{"formula": "cubic Y2O3", "sg": "Ia-3", "case": "Al on Y's site next to N on O's site, charge +3, on the Y site with 6 O at 2.25 to 2.33 Å, atom: Y with 5 O at 2.15 to 2.31 Å and 1 N at 2.65 Å, 2.4 Å from the defect", "xc": "HSE06 ΔSCF on r²SCAN geometries", "remark": "such values missed their lab check, which had only other elements", "Y 3d BE shift referenced to the same crystallographic site in the pristine host [eV]": 1.04, "Y 3d BE shift referenced to the mean over Y sites in the pristine host [eV]": 1.02}
{"formula": "monoclinic hafnium dioxide", "sg": "No. 14", "case": "yttrium substituting for hafnium next to sulfur substituting for oxygen, charge +3, on the O site with 3 Hf at 2.04 to 2.14 Å, atom: Y with 6 O at 2.11 to 2.29 Å and 1 S at 3.09 Å, part of the defect", "xc": "PBEsol ΔSCF on r²SCAN geometries", "remark": "such values missed their lab check, which had only other elements", "Y 3d core-level binding energy shift relative to substitutional Y on the Hf site in charge state -1 [eV]": 1.32}